Relaxed structures from a DFT study of Ag on W's site at the ⟨100⟩ edge dislocation in W (Im-3m)

They can include metastable forms and reference structures, such as a clean host or a free molecule. Learned potentials proposed many of the starting structures, and made any amorphous part.

The defect in the dipole's cell (AgW587), relaxed in PBEsol with the first 386 atoms held:
588
Lattice="33.445 0 0 0.0809 31.2054 2.2307 0 0 8.9226" pbc="T T T"
W 2.45 0.112 2.232
W 5.795 0.27 2.232
W 12.425 0.322 2.232
W 9.115 0.389 2.233
W 0.664 2.185 2.232
W 3.999 2.333 2.232
W 14.274 2.309 2.232
W 7.396 2.539 2.232
W 10.779 2.627 2.232
W 29.096 4.163 2.231
W 16.137 4.323 2.232
W 32.348 4.284 2.231
W 2.171 4.414 2.232
W 12.809 4.541 2.233
W 5.481 4.56 2.232
W 8.957 4.834 2.232
W 21.084 6.326 2.231
W 24.266 6.288 2.231
W 27.449 6.329 2.231
W 17.896 6.437 2.232
W 30.641 6.422 2.231
W 0.392 6.541 2.232
W 14.69 6.59 2.232
W 3.595 6.667 2.232
W 11.393 6.681 2.233
W 6.807 6.814 2.232
W 22.718 8.534 2.231
W 25.854 8.534 2.232
W 19.59 8.608 2.232
W 28.993 8.598 2.231
W 16.487 8.743 2.232
W 32.126 8.707 2.232
W 1.792 8.837 2.232
W 13.454 8.913 2.232
W 4.85 8.987 2.232
W 7.802 9.185 2.233
W 10.563 9.183 2.232
W 21.205 10.814 2.231
W 24.3 10.77 2.231
W 27.401 10.803 2.231
W 18.135 10.932 2.232
W 30.495 10.9 2.231
W 0.12 11.032 2.232
W 15.109 11.109 2.232
W 3.159 11.185 2.232
W 12.132 11.34 2.232
W 6.156 11.366 2.233
W 9.147 11.52 2.232
W 22.769 13.034 2.231
W 25.846 13.027 2.231
W 19.71 13.134 2.232
W 28.918 13.105 2.231
W 31.969 13.237 2.232
W 16.683 13.304 2.232
W 1.557 13.392 2.232
W 13.679 13.516 2.232
W 4.576 13.559 2.232
W 7.603 13.698 2.233
W 10.657 13.694 2.232
W 21.245 15.331 2.231
W 24.306 15.262 2.231
W 27.367 15.314 2.231
W 30.408 15.446 2.232
W 18.22 15.505 2.232
W 33.437 15.603 2.232
W 15.21 15.702 2.232
W 3.022 15.76 2.233
W 6.063 15.893 2.233
W 9.124 15.944 2.233
W 12.184 15.875 2.233
W 31.872 17.814 2.232
W 1.46 17.969 2.232
W 4.512 18.101 2.233
W 13.72 18.072 2.232
W 7.584 18.179 2.233
W 10.661 18.172 2.233
W 33.31 20.174 2.232
W 2.935 20.306 2.233
W 6.028 20.403 2.233
W 9.13 20.437 2.233
W 12.224 20.392 2.233
W 1.303 22.499 2.233
W 4.436 22.608 2.233
W 7.576 22.673 2.232
W 10.712 22.672 2.233
W 2.789 24.784 2.233
W 5.981 24.877 2.233
W 9.164 24.918 2.233
W 1.082 26.922 2.233
W 4.334 27.044 2.233
W 7.571 27.131 2.233
W 10.794 27.138 2.233
W 2.628 29.161 2.232
W 5.926 29.295 2.233
W 9.198 29.371 2.233
W 0.782 0.036 4.463
W 4.119 0.189 4.463
W 7.46 0.346 4.463
W 10.766 0.388 4.463
W 32.454 2.115 4.462
W 2.324 2.257 4.463
W 5.684 2.424 4.463
W 12.457 2.529 4.462
W 9.075 2.605 4.463
W 30.719 4.221 4.462
W 0.532 4.348 4.462
W 14.488 4.428 4.463
W 3.808 4.481 4.462
W 7.179 4.674 4.463
W 10.594 4.912 4.462
W 22.674 6.297 4.462
W 25.855 6.3 4.462
W 19.489 6.374 4.462
W 29.042 6.37 4.462
W 16.29 6.512 4.463
W 32.237 6.48 4.462
W 1.988 6.603 4.462
W 5.187 6.731 4.463
W 13.061 6.655 4.463
W 8.479 6.904 4.462
W 24.284 8.525 4.462
W 21.151 8.563 4.462
W 27.423 8.559 4.462
W 30.56 8.65 4.462
W 18.032 8.67 4.462
W 0.24 8.77 4.463
W 14.951 8.826 4.463
W 3.329 8.908 4.463
W 11.968 9.009 4.462
W 6.335 9.067 4.464
W 9.197 9.36 4.463
W 22.75 10.782 4.462
W 25.85 10.777 4.462
W 28.95 10.845 4.462
W 19.666 10.865 4.462
W 16.614 11.014 4.463
W 32.033 10.962 4.462
W 1.644 11.107 4.463
W 13.614 11.212 4.463
W 4.661 11.273 4.463
W 7.637 11.475 4.463
W 10.658 11.481 4.463
W 24.307 13.019 4.462
W 21.236 13.073 4.462
W 27.384 13.057 4.462
W 18.192 13.211 4.462
W 30.446 13.166 4.462
W 0.043 13.313 4.463
W 15.179 13.408 4.463
W 3.068 13.475 4.463
W 6.085 13.639 4.463
W 12.176 13.619 4.463
W 9.13 13.722 4.463
W 22.773 15.28 4.462
W 25.84 15.273 4.462
W 19.729 15.409 4.462
W 28.889 15.375 4.462
W 31.923 15.524 4.463
W 16.715 15.603 4.463
W 1.507 15.683 4.463
W 4.54 15.831 4.463
W 13.7 15.797 4.463
W 7.59 15.933 4.464
W 10.656 15.926 4.463
W 30.362 17.732 4.463
W 33.387 17.894 4.463
W 2.984 18.04 4.463
W 15.238 17.995 4.463
W 12.194 18.133 4.463
W 6.046 18.15 4.464
W 9.123 18.187 4.464
W 31.786 20.1 4.463
W 1.396 20.244 4.463
W 4.48 20.361 4.463
W 7.579 20.429 4.463
W 10.68 20.424 4.464
W 33.19 22.437 4.463
W 2.869 22.557 4.463
W 6.007 22.647 4.463
W 12.279 22.643 4.463
W 9.146 22.681 4.463
W 1.193 24.726 4.463
W 4.387 24.836 4.464
W 7.574 24.906 4.463
W 10.756 24.91 4.463
W 2.711 26.986 4.463
W 5.955 27.093 4.463
W 9.185 27.148 4.463
W 0.975 29.091 4.463
W 4.28 29.231 4.463
W 7.566 29.345 4.463
W 10.829 29.363 4.463
W 32.647 31.17 4.463
W 2.45 0.112 6.693
W 5.795 0.27 6.694
W 12.425 0.322 6.694
W 9.115 0.389 6.694
W 0.664 2.185 6.693
W 3.999 2.333 6.693
W 14.274 2.309 6.694
W 7.396 2.539 6.694
W 10.779 2.627 6.694
W 29.096 4.163 6.693
W 16.137 4.323 6.693
W 32.348 4.284 6.693
W 2.171 4.414 6.693
W 12.809 4.541 6.694
W 5.481 4.56 6.694
W 8.957 4.834 6.694
W 21.084 6.326 6.693
W 24.266 6.288 6.693
W 27.449 6.329 6.693
W 17.896 6.437 6.693
W 30.641 6.422 6.693
W 0.392 6.541 6.693
W 14.69 6.59 6.693
W 3.595 6.667 6.693
W 11.393 6.681 6.694
W 6.807 6.814 6.693
W 22.718 8.534 6.693
W 25.854 8.534 6.693
W 19.59 8.608 6.693
W 28.993 8.598 6.693
W 16.487 8.743 6.693
W 32.126 8.707 6.693
W 1.792 8.837 6.693
W 13.454 8.913 6.693
W 4.85 8.987 6.694
W 7.802 9.185 6.694
W 10.563 9.183 6.694
W 21.205 10.814 6.693
W 24.3 10.77 6.692
W 27.401 10.803 6.693
W 18.135 10.932 6.693
W 30.495 10.9 6.693
W 0.12 11.032 6.693
W 15.109 11.109 6.693
W 3.159 11.185 6.693
W 12.132 11.34 6.693
W 6.156 11.366 6.694
W 9.147 11.52 6.694
W 22.769 13.034 6.693
W 25.846 13.027 6.693
W 19.71 13.134 6.693
W 28.918 13.105 6.693
W 31.969 13.237 6.693
W 16.683 13.304 6.693
W 1.557 13.392 6.693
W 13.679 13.516 6.694
W 4.576 13.559 6.694
W 7.603 13.698 6.694
W 10.657 13.694 6.694
W 21.245 15.331 6.693
W 24.306 15.262 6.693
W 27.367 15.314 6.692
W 30.408 15.446 6.693
W 18.22 15.505 6.693
W 33.437 15.603 6.694
W 15.21 15.702 6.693
W 3.022 15.76 6.694
W 6.063 15.893 6.694
W 9.124 15.944 6.694
W 12.184 15.875 6.694
W 31.872 17.814 6.693
W 1.46 17.969 6.694
W 4.512 18.101 6.694
W 13.72 18.072 6.694
W 7.584 18.179 6.694
W 10.661 18.172 6.694
W 33.31 20.174 6.694
W 2.935 20.306 6.694
W 6.028 20.403 6.694
W 9.13 20.437 6.694
W 12.224 20.392 6.694
W 1.303 22.499 6.694
W 4.436 22.608 6.694
W 7.576 22.673 6.694
W 10.712 22.672 6.694
W 2.789 24.784 6.694
W 5.981 24.877 6.694
W 9.164 24.918 6.694
W 1.082 26.922 6.694
W 4.334 27.044 6.694
W 7.571 27.131 6.694
W 10.794 27.138 6.694
W 2.628 29.161 6.694
W 5.926 29.295 6.694
W 9.198 29.371 6.694
W 0.782 0.036 8.924
W 4.119 0.189 8.924
W 7.46 0.346 8.925
W 10.766 0.388 8.925
W 32.454 2.115 8.924
W 2.324 2.257 8.924
W 5.684 2.424 8.925
W 12.457 2.529 8.924
W 9.075 2.605 8.925
W 30.719 4.221 8.924
W 0.532 4.348 8.924
W 14.488 4.428 8.925
W 3.808 4.481 8.924
W 7.179 4.674 8.924
W 10.594 4.912 8.924
W 22.674 6.297 8.924
W 25.855 6.3 8.924
W 19.489 6.374 8.924
W 29.042 6.37 8.923
W 16.29 6.512 8.924
W 32.237 6.48 8.924
W 1.988 6.603 8.924
W 5.187 6.731 8.925
W 13.061 6.655 8.925
W 8.479 6.904 8.924
W 24.284 8.525 8.924
W 21.151 8.563 8.924
W 27.423 8.559 8.924
W 30.56 8.65 8.924
W 18.032 8.67 8.924
W 0.24 8.77 8.924
W 14.951 8.826 8.924
W 3.329 8.908 8.924
W 11.968 9.009 8.924
W 6.335 9.067 8.925
W 9.196 9.36 8.925
W 22.75 10.782 8.924
W 25.85 10.777 8.924
W 28.95 10.845 8.924
W 19.666 10.865 8.924
W 16.614 11.014 8.925
W 32.033 10.962 8.924
W 1.644 11.107 8.925
W 13.614 11.212 8.924
W 4.661 11.273 8.925
W 7.637 11.475 8.925
W 10.658 11.481 8.925
W 24.307 13.019 8.924
W 21.236 13.073 8.924
W 27.384 13.057 8.924
W 18.192 13.211 8.924
W 30.446 13.166 8.924
W 0.043 13.313 8.925
W 15.179 13.408 8.924
W 3.068 13.475 8.924
W 6.085 13.639 8.925
W 12.176 13.619 8.925
W 9.13 13.722 8.925
W 22.773 15.28 8.924
W 25.84 15.273 8.924
W 19.729 15.409 8.924
W 28.889 15.375 8.924
W 31.923 15.524 8.924
W 16.715 15.603 8.924
W 1.507 15.683 8.924
W 4.54 15.831 8.924
W 13.7 15.797 8.924
W 7.59 15.933 8.924
W 10.656 15.926 8.924
W 30.362 17.732 8.923
W 33.387 17.894 8.923
W 2.984 18.04 8.924
W 15.238 17.995 8.924
W 12.194 18.133 8.924
W 6.046 18.15 8.924
W 9.123 18.187 8.924
W 31.786 20.1 8.923
W 1.396 20.244 8.924
W 4.48 20.361 8.924
W 7.579 20.429 8.924
W 10.68 20.424 8.924
W 33.19 22.437 8.924
W 2.869 22.557 8.924
W 6.007 22.647 8.924
W 12.279 22.643 8.924
W 9.146 22.681 8.924
W 1.193 24.726 8.924
W 4.387 24.836 8.924
W 7.574 24.906 8.924
W 10.756 24.91 8.924
W 2.711 26.986 8.924
W 5.955 27.093 8.924
W 9.185 27.148 8.924
W 0.975 29.091 8.924
W 4.28 29.231 8.924
W 7.566 29.345 8.924
W 10.829 29.363 8.924
W 32.647 31.17 8.924
W 15.816 0.068 2.232
W 24.229 1.821 2.231
W 20.972 1.878 2.232
W 27.501 1.908 2.231
W 30.802 2.046 2.232
W 17.661 2.067 2.232
W 22.636 4.063 2.231
W 25.857 4.072 2.232
W 19.405 4.159 2.231
W 22.773 17.518 2.231
W 25.825 17.512 2.231
W 28.852 17.647 2.231
W 19.752 17.694 2.231
W 16.748 17.903 2.232
W 24.281 19.699 2.231
W 27.272 19.843 2.231
W 21.296 19.875 2.23
W 30.271 20.019 2.232
W 18.32 20.099 2.232
W 15.293 20.273 2.233
W 22.861 22.036 2.232
W 25.628 22.027 2.231
W 28.585 22.215 2.232
W 19.97 22.307 2.232
W 31.641 22.367 2.232
W 16.936 22.462 2.233
W 13.836 22.596 2.232
W 26.656 24.385 2.228
W 29.851 24.535 2.231
W 18.709 24.62 2.231
W 33.043 24.665 2.232
W 15.519 24.767 2.233
W 12.34 24.88 2.232
W 24.544 26.341 2.226
W 27.98 26.64 2.233
W 20.584 26.669 2.239
W 31.268 26.792 2.233
W 17.267 26.886 2.232
W 14.018 27.046 2.233
W 22.66 28.522 2.195
W 26.062 28.661 2.231
W 19.123 28.9 2.236
W 29.446 28.876 2.234
W 32.769 29.023 2.232
W 15.758 29.143 2.232
W 12.458 29.32 2.232
W 24.313 30.792 2.229
W 21.004 30.87 2.238
W 27.637 30.934 2.234
W 17.601 31.145 2.233
W 30.983 31.098 2.232
W 22.018 24.515 2.263
W 14.097 0.209 4.463
W 22.601 1.828 4.46
W 25.861 1.855 4.462
W 19.319 1.966 4.461
W 29.149 1.977 4.461
W 15.97 2.184 4.462
W 21.024 4.097 4.463
W 24.243 4.052 4.462
W 27.472 4.111 4.462
W 17.772 4.237 4.462
W 24.298 17.489 4.462
W 21.254 17.591 4.462
W 27.342 17.57 4.462
W 18.252 17.8 4.462
W 22.771 19.734 4.462
W 25.79 19.74 4.462
W 28.769 19.932 4.462
W 19.816 20 4.462
W 16.815 20.192 4.462
W 13.763 20.34 4.463
W 24.231 21.868 4.462
W 27.099 22.137 4.462
W 21.457 22.216 4.463
W 30.105 22.295 4.462
W 18.474 22.383 4.462
W 15.393 22.535 4.463
W 24.997 24.305 4.463
W 28.26 24.469 4.462
W 20.355 24.568 4.461
W 31.448 24.601 4.463
W 17.123 24.694 4.462
W 13.933 24.832 4.463
W 22.899 26.263 4.464
W 26.294 26.533 4.462
W 29.637 26.724 4.463
W 18.905 26.783 4.462
W 32.903 26.858 4.463
W 15.642 26.971 4.463
W 12.403 27.105 4.463
W 20.982 28.649 4.462
W 24.361 28.578 4.462
W 27.758 28.781 4.462
W 17.441 29.028 4.462
W 31.112 28.952 4.463
W 14.105 29.24 4.463
W 22.666 30.78 4.462
W 25.97 30.853 4.462
W 19.331 30.994 4.462
W 29.313 31.019 4.462
W 15.813 0.072 6.694
W 24.229 1.821 6.692
W 20.972 1.875 6.693
W 27.503 1.911 6.693
W 30.802 2.046 6.693
W 17.658 2.071 6.693
W 22.636 4.062 6.693
W 25.857 4.073 6.693
W 19.404 4.16 6.693
W 22.773 17.518 6.693
W 25.825 17.512 6.693
W 28.852 17.647 6.693
W 19.752 17.694 6.693
W 16.748 17.903 6.693
W 24.281 19.699 6.694
W 27.272 19.843 6.693
W 21.296 19.875 6.695
W 30.271 20.019 6.693
W 18.32 20.099 6.693
W 15.293 20.273 6.693
W 22.861 22.036 6.693
W 25.628 22.027 6.692
W 28.586 22.215 6.692
W 19.971 22.308 6.694
W 31.642 22.367 6.693
W 16.936 22.462 6.692
W 13.836 22.596 6.694
W 26.657 24.385 6.696
W 22.016 24.513 6.66
W 29.851 24.535 6.694
W 18.71 24.62 6.694
W 33.043 24.665 6.693
W 15.519 24.767 6.692
W 12.34 24.88 6.694
W 24.544 26.342 6.7
W 27.98 26.64 6.691
W 20.584 26.67 6.684
W 31.268 26.792 6.692
W 17.267 26.885 6.693
W 14.018 27.046 6.693
W 22.66 28.523 6.729
W 26.063 28.662 6.692
W 19.124 28.901 6.688
W 29.446 28.877 6.692
W 32.769 29.023 6.693
W 15.758 29.143 6.694
W 12.457 29.32 6.693
W 24.313 30.793 6.694
W 21.004 30.87 6.686
W 27.637 30.934 6.691
W 17.601 31.145 6.692
W 30.983 31.098 6.693
W 14.097 0.209 8.924
W 22.601 1.828 8.925
W 25.861 1.855 8.923
W 19.319 1.966 8.925
W 29.149 1.976 8.925
W 15.971 2.184 8.925
W 21.024 4.097 8.922
W 24.243 4.052 8.923
W 27.471 4.11 8.924
W 17.772 4.238 8.924
W 24.298 17.491 8.923
W 21.255 17.591 8.923
W 27.341 17.57 8.923
W 18.252 17.8 8.924
W 22.775 19.742 8.924
W 25.787 19.741 8.923
W 28.768 19.931 8.924
W 19.817 20 8.924
W 16.814 20.191 8.924
W 13.763 20.341 8.924
W 24.229 21.888 8.923
W 27.099 22.134 8.923
W 21.453 22.219 8.924
W 30.105 22.293 8.924
W 18.471 22.378 8.924
W 15.392 22.533 8.924
W 24.964 24.363 8.923
W 28.263 24.465 8.923
W 20.331 24.566 8.924
W 31.449 24.601 8.924
W 17.122 24.692 8.924
W 13.933 24.832 8.924
Ag 22.631 26.304 8.922
W 26.335 26.537 8.923
W 29.639 26.724 8.924
W 18.896 26.786 8.923
W 32.904 26.858 8.924
W 15.645 26.97 8.924
W 12.403 27.105 8.924
W 24.414 28.583 8.923
W 20.878 28.709 8.925
W 27.777 28.787 8.924
W 17.439 29.03 8.923
W 31.113 28.952 8.924
W 14.105 29.24 8.924
W 22.66 30.791 8.923
W 25.98 30.86 8.923
W 19.313 31.011 8.923
W 29.316 31.024 8.924
